Simulation summary

[PBEsol + Boltzmann transport with a constant mean free path] TaCoB2 [No. 62], crystal structure from r2SCAN, cell edges b, a, c in order of increasing length (remark: the same calculation in r2SCAN missed its lab check; a component's sign depends on the scattering that is assumed): ordinary low-field Hall coefficient RH for B ∥ a at 295 K (negative for electrons) = 7.34 ×10⁻¹⁰ m³/C, weak-field ordinary Hall coefficient at 295 K with the magnetic field along the b axis = 1.52 ×10⁻¹⁰ m³/C, normal Hall coefficient at 295 K in a weak magnetic field parallel to c (negative for n-type conduction) = 0.209 ×10⁻¹⁰ m³/C, orientationally averaged weak-field ordinary Hall coefficient at 295 K = 3.03 ×10⁻¹⁰ m³/C
[LAK + Boltzmann transport with a constant mean free path] ScRuSi [P-62m], r2SCAN structure (remark: the same calculation in r2SCAN missed its lab check; the mean Hall coefficient's sign depends on the scattering that is assumed; so anisotropic that a polycrystal's value can lie far from the mean): ordinary low-field Hall coefficient RH for B ∥ a at 295 K (negative for electrons) = 0.297 ×10⁻¹⁰ m³/C, normal Hall coefficient at 295 K in a weak magnetic field parallel to c (negative for n-type conduction) = 3.69 ×10⁻¹⁰ m³/C, orientationally averaged weak-field ordinary Hall coefficient at 295 K = 1.43 ×10⁻¹⁰ m³/C